First-principles data

crystal  symmetry  functional  remark  energy of formation [eV/atom]
Nb₆VPt  #139  r²SCAN  -  -0.2
ZrInSn  #63  r²SCAN  -  -0.4
GeBiTe₃  #162  r²SCAN+D3(BJ)  -  -0.2
In2Ga2STe5  Cm  PET-OMat-S (machine-learned potential)  -  -0.3
Sr₂RhCoSi₂  #115  r²SCAN  -  -0.6
In2Al4P3Sb3  P3m1  r²SCAN  -  -0.4
Sr4Ni4Sn7Si  Cm  GGA-PBEsol  -  -0.5
GaBP₂  #65  PBEsol+D3  doubtful: it includes the strain energy of another functional's geometry  -0.2
BaSiTe₃  #2  PBEsol+D3(BJ)  doubtful: it includes the strain energy of another functional's geometry  -0.6
CsRb₂ScF₆  #225  SevenNet-0 (machine-learned potential)  -  -3.2
Ti₂TeSe₆  #12  SevenNet-0+D3(BJ) (machine-learned potential)  -  -0.8
HfAuAl  #189  r²SCAN  -  -0.6
MnPdPt3Zn3  Pmmm  PET-OMat-S (machine-learned potential)  -  -0.5
TlCdSbCl₆  #149  HSE  -  -1.0
MgV₂O₂F₈  #12  LDA  doubtful: it includes the strain energy of another functional's geometry  -3.1
MgHg₂ZnSe₄  #121  PET-OMat-S (machine-learned potential)  -  -0.6